Calculated properties

Compound; Space group; System; Theory; Remark; Result
As2MgZr2(100) surface; P4/mbm; thickness t = 14.6 Å; r²SCAN; -; surface energy 1.6 J/m2
Ge3La2Rh4Si; P-4m2; neutral Ge on the Rh site (GeRh) (site 1 of 3), 40-atom host supercell; vdW-DF3-opt2; -; density of states within about 0.4 eV of the Fermi level 0.625 states/eV per atom
Fr4Pd2SbAs; Amm2; -; r²SCAN; -; "density of states within about 0.4 eV of the Fermi level 0.589 states/eV per atom; energy of mixing from Fr2PdAs and Fr2PdSb in the Amm2 structure 15.87 meV/atom"
ScFeC2; P4/nmm; (100) surface, 5.0 Å film; r²SCAN; -; surface energy 2.0 J/m2
Cr3MoRh4(100) surface; I4/mmm; thickness t = 7.5 Å; r²SCAN; "not the ground state; doubtful"; work function 4.6 eV
AgFRaS; P4/nmm; -; r²SCAN; -; volume 22 Å³/atom
AgAuBi2Sr2; P-4m2; -; SevenNet-l3i5 (machine-learned potential); -; volume 31 Å³/atom
Co8Ge; I4/mmm; neutral C at an interstitial site (C_i), supercell of 27 atoms, under germanium-rich conditions; DFT-LDA; doubtful: it includes the strain energy of another functional's geometry; formation energy -0.4 eV
Se3Te2Zn5; R3m; -; GGA-PBEsol; -; lowest optical phonon at the zone centre (negative if imaginary) 32.63 cm⁻¹
Cd2SeTe5Zn4; P1; neutral Te-site vacancy (VTe) (site 5 of 5), relative to the pure elements, supercell of 24 atoms; r²SCAN; -; formation energy 2.8 eV
CaSb2Ti(11-20) surface; R3m; thickness t = 8.1 Å; r²SCAN; -; density of states within about 0.2 eV of the Fermi level 0.459 states/eV per atom
CoH6KRb2; Fm-3m; Cs at the Rb position (CsRb), on 1 of 8 sublattice sites; GGA-PBEsol; -; "calculated widest gap near the Fermi level 1.751 eV; calculated gap between filled and empty levels 1.751 eV"
Ca2CdAsSb; Cmc21; (100) surface, 8.8 Å film; HSE; -; calculated smallest direct gap 1.114 eV
FIRb; I4/mmm; -; DFT-LDA; doubtful: it includes the strain energy of another functional's geometry; formation energy -2.0 eV/atom
Hf2RhZn; -; (110)-oriented film, around 9 angstroms thick, outermost rhodium swapped out for iridium; HSEsol; -; work function 4.3 eV
BeCdSSe(11-20) surface; P3m1; thickness t = 13.3 Å; HISS; doubtful: it includes the strain energy of another functional's geometry; surface energy -0.1 J/m2